{"formula": "antiparallel SnSe₂ bilayer at the midpoint of the sliding path from AbC AcB to AbC BaC", "case": "notation starts at the bottom, capitals mark anions, subject to a perpendicular field D/ε0, positive when directed upward, structure kept fixed", "xc": "r2SCAN+rVV10", "remark": "not checked against measurements", "energy relative to AbC AcB stacking at -2 V/nm [meV per unit cell]": 19.35, "energy relative to AbC AcB stacking at -1 V/nm [meV per unit cell]": 19.48, "energy relative to AbC AcB stacking at -0.4 V/nm [meV per unit cell]": 19.55, "energy relative to AbC AcB stacking at 0 V/nm [meV per unit cell]": 19.60, "energy relative to AbC AcB stacking at 0.4 V/nm [meV per unit cell]": 19.64, "energy relative to AbC AcB stacking at 1 V/nm [meV per unit cell]": 19.71}
{"formula": "a-SiOₓ with x = 1.5 and one extra Ga atom", "case": "EF = Eg/2 above the VBM", "xc": "r2SCAN+rVV10 on r2SCAN geometries", "remark": "not checked against measurements; the glass is a bond-switching model", "most stable charge state [e]": 1}
{"formula": "K2Cu5Te5", "sg": "Cmcm", "case": "r2SCAN structure, axes a < b < c", "xc": "LAK + Boltzmann transport with a constant mean free path", "remark": "not checked against measurements; without dispersion, so weakly bound layers or chains may lie too far apart", "transverse orbital magnetoresistance Δρ/ρ (averaged over three axes, with field times mean free path at 100 T nm) [%]": 2.3, "transverse orbital magnetoresistance Δρ/ρ (averaged over three axes, with field times mean free path at 1000 T nm) [%]": 46, "longitudinal orbital magnetoresistance Δρ/ρ (averaged over three axes, with field times mean free path at 100 T nm) [%]": 1.2, "longitudinal orbital magnetoresistance Δρ/ρ (averaged over three axes, with field times mean free path at 1000 T nm) [%]": 7.3}
{"formula": "gas-phase ion-pair formation e⁻ + BMeI → BI⁻ + CH3⁺ + e⁻", "xc": "r2SCAN-D4//ωB97X-D3(BJ)", "remark": "not checked against measurements", "thermochemical threshold energy at 0 K [eV]": 12.53}
{"formula": "Nb(110) with 3.3×10¹⁴ F/cm² on its terrace", "case": "etch step *NbF4 + *F → NbF5(g) (the Nb is an adatom, and takes F from the terrace), A = 1.23 nm² per surface cell", "xc": "r2SCAN+rVV10", "zero-point correction to the reaction energy (to the separated products) [eV]": -0.01}
{"formula": "gas-phase reaction Ni(dmae)2 → Ni(dmae) + dmae", "case": "dmae: 2-dimethylaminoethoxo", "xc": "PBE0-D3(BJ)", "remark": "a ground state's spin is unsure", "Ni-O distance to the leaving ligand in the reactant [Å]": 1.837, "Ni-N distance to the leaving ligand in the reactant [Å]": 1.954, "total Wiberg-Mayer bond order to the leaving ligand": 0.80, "Bader charge on the leaving ligand in the reactant [e]": -0.50, "electronic dissociation energy to unrelaxed fragments [kJ/mol]": 476}
{"formula": "HCHO* ⟶ CH₂* + O* dissociation on the mixed Ru/Si-terminated (110) facet of RuSi (CsCl type)", "xc": "r2SCAN+rVV10//rev-vdW-DF2", "remark": "the same calculation in rev-vdW-DF2 missed its lab check", "activation barrier from the adsorbed reactant [eV]": 0.80, "energy of the transition state relative to the gas-phase reactant [eV]": -0.24}
{"formula": "the gas-phase dissociative ionization e⁻ + Mo(MeCp)(CO)2 → Mo(CO)2⁺ + MeCp + 2 e⁻", "xc": "PBE0-D3(BJ)//ωB97X-D3(BJ)", "remark": "not checked against measurements", "thermochemical threshold energy at 0 K [eV]": 11.35}
{"formula": "single-silanol-terminated (101) surface of α-cristobalite SiO₂ with a hydroxyl density of 4.9 nm⁻²", "case": "etch step (*O)SiF3 + MeOH(g) → *OH + SiF3(OCH3)(g) (MeOH breaking the last Si-O back bond; once the site has reacted with 2 HF), 1.63 nm² slab model", "xc": "r2SCAN+rVV10", "change in the cell's outward dipole (after the step, with any gaseous product gone, from the surface before the step) [e Å]": 0.25}
{"formula": "Co at the (20-21)[1-210] symmetric tilt grain boundary in hcp Ru", "case": "one solute atom per 0.72 nm²", "xc": "RPBE", "remark": "the same calculation in r2SCAN missed its lab check", "segregation energy from a substitutional site in bulk Ru (negative if bound) (most stable site) [eV]": -0.29}
{"formula": "Σ39 (752)[-111] symmetric tilt grain boundary in bcc W", "xc": "RPBE", "remark": "not checked against measurements", "work of separation [J/m²]": 4.20}
{"formula": "the aqueous cleavage of the Si-O bond of Si(OH)2F-OSiH3 (a cluster model of SiO2) by F⁻ with NH4⁺", "case": "3 further explicit waters, etchant at 1 mol/L, its parts already together, associative path", "xc": "ωB97M-V/SMD//B3LYP-D4", "remark": "this method missed its lab check", "electronic energy of the reactant complex relative to the separated reactants [kJ/mol]": -59.0, "electronic energy of the first transition state relative to the separated reactants (Si-F forms) [kJ/mol]": -46.7, "electronic energy of the intermediate relative to the separated reactants (adduct) [kJ/mol]": -76.3, "electronic energy of the second transition state relative to the separated reactants (Si-O breaks) [kJ/mol]": -9.6, "electronic energy of the product complex relative to the separated reactants [kJ/mol]": -43.2}
{"formula": "free pair of neutral sulfur and bromine atoms", "case": "lowest potential curve found, separated-atom asymptote set to zero", "xc": "scalar-relativistic CCSD(T)", "remark": "not checked against measurements", "interaction energy (1.5 Å apart) [eV]": 8.679, "interaction energy (1.6 Å apart) [eV]": 4.003, "interaction energy (1.8 Å apart) [eV]": -0.683, "interaction energy (2 Å apart) [eV]": -2.198}
{"formula": "dissociation of adsorbed CH₃C(O)₂CHC(CH₂)O into adsorbed CH₃C(O)₂CC(CH₂)O and H on Rh(211)", "xc": "harmonic transition-state theory on optB88-vdW//rev-vdW-DF2", "remark": "the same calculation in rev-vdW-DF2 missed its lab check on barriers", "log10 of the forward rate constant in s⁻¹ (200 °C)": 6.1, "log10 of the forward rate constant in s⁻¹ (300 °C)": 7.4, "log10 of the forward rate constant in s⁻¹ (400 °C)": 8.3, "log10 of the backward rate constant in s⁻¹ (300 °C, per site at unit coverages)": 6.2}
{"formula": "Au (gold)", "sg": "Fm3̄m", "case": "freestanding (100) thin film (t = 0.62 nm), 3 monolayers", "xc": "RPBE on rescaled r2SCAN geometries", "remark": "not checked against measurements", "excess energy over the bulk crystal (0 K) [eV/atom]": 0.248, "excess energy per nominal surface area (0 K) [J/m²]": 0.68}
{"formula": "clean W(110) vs. methylated amorphous SiO₂ as a proxy for SiOCH, with Si-CH₃ and OH densities of 2.8 and 1.4 nm⁻²", "case": "initial uptake of tetrakis(dimethylamido)hafnium after the inhibitor butanal (100 Pa; a full layer wherever it stays), precursor pressure of 10 Pa", "xc": "transition-state theory on rev-vdW-DF2//r2SCAN+rVV10 (no better than guessing on published processes)", "remark": "this method missed its lab check on sticking probabilities; first steps on ideal surfaces, not a film's selectivity; one patch of a glass that a learned potential made; the slab may have a lower form; this approach missed its lab check on selectivity; uptake on SiOCH may be too high; uptake on W(110) may be too high", "log10 of the uptake rate on W(110) over that on SiOCH (150 °C)": -19.7, "log10 of the uptake rate on W(110) over that on SiOCH (250 °C)": -18.0, "log10 of the uptake rate on W(110) over that on SiOCH (350 °C)": -16.8}